Q: What does DFT-PBEsol give for v_Al (q = 0) (8-fold site) in tetragonal Ni₂AgAl₃ (P4/mmm) (supercell size: 24 atoms, reference: pure elements) (remark: doubtful)?
A: The formation energy E_f is 2.65 eV.

Task: estimate the DFT-HSE06 result for Znᵢ (q = 0) in monoclinic Ca₆ZnAl (C2/m) (supercell size: 32 atoms, reference: pure elements) (remark: doubtful: it includes the strain energy of another functional's geometry).
Answer: formation energy E_f 0.33 eV